First-principles data

TiTe₂, 2D slab
functional: DFT (LDA)
average DOS within approximately ±0.2 eV of the Fermi level: 0.500 states/eV per atom

wurtzite GaP
functional: RPBE
Debye temperature derived from elastic moduli: 415.6 K
experiment: GaP (cubic, F-43m): Debye temperature 445 K (300 K)

4H-Cu (P63/mmc)
functional: vdW-DF2
remark: without LO-TO splitting
highest phonon wavenumber at q = 0 (without LO–TO splitting): 204 cm-1

HfVTi₂O₈ (Cmm2), (100)-plane biaxial strain: +0.5%
functional: LAK
maximum local spin moment: 0.975 μB